DFT results

## HoBi$_{2}$O$_{4}$I (P4/mmm)
PBE results
bulk modulus: 65 GPa

## LaOSe (P21/c)
r²SCAN+rVV10 results
volume: 22 Å³/atom

## W2Cl6F (P42/mmc)
r²SCAN+U results
largest atomic moment: 1.50 μB
magnetisation: 0.00 T
lead of parallel spins over the best other order: -16.5 meV per magnetic atom

## BaGeN2 (I-42d)
r²SCAN+rVV10 results
density: 6.34 g/cm³
energy above competing phases: 51 meV/atom
cohesive energy: 4.68 eV/atom